When the (110) surface of Cu2SnSSe2 (space group Cmc21) (17.6 Å film) is calculated with DFT (PBEsol), the electron affinity (EA) is 4.87 eV. When a neutral H vacancy (6-fold site) in Fr2MgH4 (space group I4/mmm) (35-atom cell) is calculated with DFT (r2SCAN), the net magnetic moment of the simulation cell (spin only) is 1 μ_B and the max. atomic spin moment ms is 0.019 μ_B. We ran DFT (r2SCAN) on a (001) slab of Ni₄PdS₈ (space group #216) (4.7 Å film) and found that its ⟨dNN⟩ is 2.205 Å, its film thickness (nucleus to nucleus) is 2.770 Å and its smallest interatomic separation is 2.200 Å. We ran r2SCAN+SOC on a neutral Pt monovacancy (V_Pt) in PtRhSr₆ (space group #163) (32-atom cell) and found that its D(E) averaged from about 0.4 eV below to about 0.4 eV above EF is 0.636 states/eV per atom. We ran vdW-DF-cx on neutral antisite Fe on the Mn sublattice (Fe_Mn) in Cr₃FeMn₂O₈ (space group #166) (28-atom cell, from the pure elements) (remark: doubtful: it includes the strain energy of another functional's geometry) and found that its formation energy E_f is 0.78 eV. We ran hybrid DFT (HSE06) on Ag₅AuCaLa₂ (space group #38) and found that its E_form is -0.36 eV/atom. We ran AM05 on Ga₂MgRuSc₄ (space group #166) and found that its D(E) averaged from about 0.4 eV below to about 0.4 eV above EF is 0.482 states/eV per atom. When Bi substituting for Si (Bi_Si) in GaLiO₆Si₂ clinopyroxene (space group #15) (1 in 8) is calculated with PBEsol+D3(BJ) (remark: doubtful: it includes the strain energy of another functional's geometry), the energy of substitution is 8.53 eV. When CMn₆N₂ (space group #162) is calculated with optPBE-vdW, the D(E) averaged from about 0.2 eV below to about 0.2 eV above EF is 0.810 states/eV per atom, the spin polarization P close to the Fermi level is 10.02 % and the max. atomic spin moment ms is 1.809 μ_B. When a (100) film of Ru2Co3 (about 11 Å thick ({211} on the underlying cubic axes)) is calculated with HISS (remark: doubtful), the work function is 4.29 eV. When ordered Ru₂Ta₀.₅Nb₁.₅C₃ (space group #1) is calculated with DFT (PBEsol), the E_form is -0.17 eV/atom. When CoMn₂O₆ (space group #12) is calculated with r2SCAN+D3(BJ) (remark: not the ground state), the average interlayer spacing is 4.479 Å. When CoCu₄NiPt (space group #15) is calculated with PBEsol+DMFT, the largest long-lived d-shell local moment in the paramagnetic state is 1.443 μ_B, the largest instantaneous d-electron local moment is 1.781 μ_B and the quasiparticle mass renormalisation is 4.465. When ordered NbTe₀.₇₅Se₀.₂₅S (space group #6) is calculated with rVV10, the E_form is -0.80 eV/atom. We ran MS0 on the (11-20) surface of HgZn2Se2Te (space group P3m1) (8.4 Å film) and found that its ionization energy is 5.56 eV. When a film with its surfaces parallel to the (10-11) planes of BiF₆Fr₂ (about 8 Å thick (on the ordered crystal's own axes), with Cl for the outermost F) is calculated with DFT (PBEsol), the calculated band gap is 0.00 eV.